At the DFT (r2SCAN) level, SrUO2(SeO3)2 (space group P-1) shows a U 6d PDOS per atom integrated over occupied states of 1.7, a mean energy of the filled uranium 6d states measured from the valence band edge of -3.52 eV, a U 5f PDOS per atom integrated over occupied states of 2.6, a mean energy of the filled uranium 5f states measured from the valence band edge of -1.95 eV, a Se 4p PDOS per atom integrated over occupied states of 2.1 and a mean energy of the filled selenium 4p states measured from the valence band edge of -4.56 eV.
At the DFT (r2SCAN) level, Ca6Ir2In (space group Immm) shows an Ir 5d PDOS per atom integrated over occupied states of 8.7, an occupied Ir 5d band centre relative to E_F of -2.06 eV, an In 5s PDOS per atom integrated over occupied states of 1.6, an occupied In 5s band centre relative to E_F of -5.47 eV, an In 5p PDOS per atom integrated over occupied states of 3.3 and an occupied In 5p band centre relative to E_F of -1.51 eV.
At the DFT (r2SCAN) level, Sc3RhGa2AlSn2 (space group Amm2, orthorhombic) shows a Ga 4p PDOS per atom integrated over occupied states of 2.3, an occupied Ga 4p band centre relative to E_F of -3.81 eV, an Al 3p PDOS per atom integrated over occupied states of 2.2, an occupied Al 3p band centre relative to E_F of -3.93 eV, a Sn 5s PDOS per atom integrated over occupied states of 1.3 and an occupied Sn 5s band centre relative to E_F of -8.35 eV.
At the DFT (r2SCAN) level, Y6Co2Sn (space group Immm, orthorhombic) shows an Y 4d PDOS per atom integrated over occupied states of 2.1, an occupied Y 4d band centre relative to E_F of -1.53 eV, a Co 3d PDOS per atom integrated over occupied states of 7.9, an occupied Co 3d band centre relative to E_F of -1.86 eV, a Sn 5s PDOS per atom integrated over occupied states of 1.4 and an occupied Sn 5s band centre relative to E_F of -7.67 eV.
At the DFT (r2SCAN) level, Zr2CoPt3Si4 (space group P-4m2, tetragonal) shows a Zr 4d PDOS per atom integrated over occupied states of 3.1, an occupied Zr 4d band centre relative to E_F of -2.68 eV, a Co 3d PDOS per atom integrated over occupied states of 7.9, an occupied Co 3d band centre relative to E_F of -2.27 eV, a Pt 5d PDOS per atom integrated over occupied states of 8.9 and an occupied Pt 5d band centre relative to E_F of -5.04 eV.
According to DFT (r2SCAN), DySe2 (space group P4/nmm) has a Dy 5d PDOS per atom integrated over occupied states of 1.9, a Se 4p PDOS per atom integrated over occupied states of 4.5 and an occupied Se 4p band centre relative to E_F of -3.51 eV.
According to r2SCAN+U, NiRhRuO6 (space group P-31c) has a Ni 3d PDOS per atom integrated over occupied states of 8.1, a mean energy of the filled nickel 3d states measured from the valence band edge of -3.04 eV, a Rh 4d PDOS per atom integrated over occupied states of 6.8, a mean energy of the filled rhodium 4d states measured from the valence band edge of -3.72 eV, a Ru 4d PDOS per atom integrated over occupied states of 5.6 and a mean energy of the filled ruthenium 4d states measured from the valence band edge of -3.87 eV.
At the r2SCAN+rVV10 level, Rb2KAlCl6 (space group Fm-3m, cubic) shows a Rb 4p PDOS per atom integrated over occupied states of 6.0, a mean energy of the filled rubidium 4p states measured from the valence band edge of -8.91 eV, a K 3p PDOS per atom integrated over occupied states of 6.0, a mean energy of the filled potassium 3p states measured from the valence band edge of -11.21 eV, an Al 3p PDOS per atom integrated over occupied states of 1.6 and a Cl 3p PDOS per atom integrated over occupied states of 5.6.